crystal & system & functional & remark & result \\
\hline
H-transfer step from adsorbed CHC(CF₃)O to the Ru(0001) surface, CHC(CF₃)O* → CC(CF₃)O* + H* & - & harmonic transition-state theory on r2SCAN+rVV10//rev-vdW-DF2 & the same calculation in rev-vdW-DF2 missed its lab check on barriers & log10 of the forward rate constant in s⁻¹ at 200 °C 9.2; log10 of the forward rate constant in s⁻¹ at 300 °C 9.9; log10 of the forward rate constant in s⁻¹ at 400 °C 10.4; log10 of the site-normalized backward rate constant in s⁻¹ at unit coverages, 300 °C 7.3 \\
the reaction Mo(OH)Cl4* + H* → MoCl4* + H2O* on Mo(321) & - & harmonic transition-state theory on optB88-vdW//rev-vdW-DF2 & the same calculation in rev-vdW-DF2 missed its lab check on barriers; only an estimate, as no saddle converged & log10 of the forward rate coefficient in s⁻¹ per surface site at 200 °C, for unit coverages of the reactants 4.8; log10 of the forward rate coefficient in s⁻¹ per surface site at 300 °C, for unit coverages of the reactants 6.7; log10 of the forward rate coefficient in s⁻¹ per surface site at 400 °C, for unit coverages of the reactants 8.0 \\
elementary step cyclo[CCCH₂CH₂CCH(O)CH₂CH₂]* + O* -> cyclo[CCCH₂CH₂CH(O)CCHCH₂]* + OH* on the Ir(211) surface & - & harmonic transition-state theory on rev-vdW-DF2 & this method missed its lab check on barriers & log10 of the forward rate coefficient in s⁻¹ per surface site at 200 °C, for unit coverages of the reactants -3.5; log10 of the forward rate coefficient in s⁻¹ per surface site at 300 °C, for unit coverages of the reactants -0.6; log10 of the forward rate coefficient in s⁻¹ per surface site at 400 °C, for unit coverages of the reactants 1.4; log10 of the site-normalized backward rate constant in s⁻¹ at unit coverages, 300 °C -3.5 \\
the reaction Al(N(CH3)3)* → Al* + N(CH3)3* on Rh(111) precovered with 11.9 AlF per nm² & 1.01 nm² cell & harmonic transition-state theory on r2SCAN+rVV10//rev-vdW-DF2 & the same calculation in rev-vdW-DF2 missed its lab check on clean surfaces' barriers; the layer rearranges into a higher form than its reference, and a lower one may exist; the search may have missed a lower arrangement of the layer; only an estimate, as no saddle converged; the slab's lower magnetic state isn't used & log10 of the forward rate constant in s⁻¹ at 200 °C 9.7; log10 of the forward rate constant in s⁻¹ at 300 °C 10.4; log10 of the forward rate constant in s⁻¹ at 400 °C 10.9; log10 of the site-normalized backward rate constant in s⁻¹ at unit coverages, 300 °C 10.6 \\